Simulation summary

Compound  Case  Method  Remark  TS energy shift, covered minus clean surface, gas-referenced [eV]
the reaction Si3H8* → SiH3SiH2SiH2* + H* on Si-terminated CoSi2(111) precovered with 16.1 Si per nm²  1.12 nm² cell  rev-vdW-DF2  this method missed its lab check on clean surfaces' barriers; the clean surface's value is doubtful  0.28
reaction Ir(MeCp)(cod)* → Ir(cyclo[CCH2CH2CHCHCH2CH2CH])(MeCp)* + H* on Ir(111) precovered with 5.6 NH per nm²  1.61 nm² cell, cod: 1,5-cyclooctadiene  RPBE//rev-vdW-DF2  the layer has a lower arrangement that the search missed; the search may have missed a lower arrangement of the layer; it binds differently on the clean surface; the clean surface's value is doubtful  0.11
Mo(C6H6)* dissociation into Mo* and C6H6* on O-precovered Mo(110) (10.7 O/nm²)  simulation cell of 1.12 nm² in the surface plane  rev-vdW-DF2  this method missed its lab check on clean surfaces' barriers; the layer has a lower arrangement that the search missed; the clean surface was searched harder than the layer; only an estimate, as no saddle converged; it binds differently on the clean surface  2.49
reaction N2H4* → 2 NH2* on Ru(0001) precovered with 1.3 PhEt per nm²  1.59 nm² cell, PhEt: ethylbenzene  rev-vdW-DF2  this method missed its lab check on clean surfaces' barriers; the clean surface's cell may differ in width  0.39
reaction dmap* → CH3N(CH3)CH2C(CH3)O* + H* on Ni/Si-terminated NiSi(111) precovered with 10.4 O per nm²  1.16 nm² cell, dmap: 1-dimethylamino-2-propoxide  r²SCAN+rVV10//rev-vdW-DF2  the same calculation in rev-vdW-DF2 missed its lab check on clean surfaces' barriers; the layer has a lower arrangement that the search missed; the surface itself rearranges; the layer rearranges into a lower form than its reference; the search may have missed a lower arrangement of the layer; may include a further rebuilding of the surface  -0.07
elementary step Rh(CH2CHCH2)3* → Rh(CH2CHCH2)2(CH2CHCH)* + H* on NH-covered Rh(111) with 3.8 preadsorbed NH per nm²  simulation cell of 1.57 nm² in the surface plane  rev-vdW-DF2  this method missed its lab check on clean surfaces' barriers; it binds differently on the clean surface  0.52
the reaction H2* → 2 H* on Si-terminated tetragonal MoSi2(112) precovered with 9.7 H per nm²  1.24 nm² cell  optB88-vdW//rev-vdW-DF2  the same calculation in rev-vdW-DF2 missed its lab check on clean surfaces' barriers; the barrier may be too high, as the path starts above the reactants' lowest state; the surface itself rearranges; the layer rearranges into a higher form than its reference, and a lower one may exist; DFT didn't follow the whole path; it binds differently on the clean surface  0.57
reaction Al(CH3)3* → Al(CH3)2* + CH3* on Al/Ni-terminated NiAl(110) precovered with 1.8 (Cp) per nm²  simulation cell of 1.64 nm² in the surface plane  rev-vdW-DF2  this method missed its lab check on clean surfaces' barriers; the clean surface's cell may differ in width  0.12
reaction Al(CH3)3* → Al(CH3)2* + CH3* on Al-terminated θ-CuAl2(001) precovered with 1.6 hfac per nm²  1.83 nm² cell, hfac: hexafluoroacetylacetonate  optB88-vdW//rev-vdW-DF2  the same calculation in rev-vdW-DF2 missed its lab check on clean surfaces' barriers; the barrier may be far too high, as the path may not begin at the reactant's lowest pose; the surface itself rearranges; the layer rearranges into a higher form than its reference, and a lower one may exist; the clean surface's cell may differ in width  0.18
reaction H2* → 2 H* on Si-terminated C54-TiSi2(111) precovered with 8.8 Si per nm²  simulation cell of 1.36 nm² in the surface plane  RPBE//rev-vdW-DF2  DFT didn't follow the whole path; it binds differently on the clean surface  0.61
reaction Si2Cl6* → 2 SiCl3* on Si-terminated NbSi2(10-12) precovered with 3.9 CH3O per nm²  simulation cell of 1.53 nm² in the surface plane  r²SCAN+rVV10//rev-vdW-DF2  the same calculation in rev-vdW-DF2 missed its lab check on clean surfaces' barriers; the surface itself rearranges; the layer rearranges into a higher form than its reference, and a lower one may exist; the clean surface's value is doubtful; only an estimate, as no saddle converged; it binds differently on the clean surface  0.46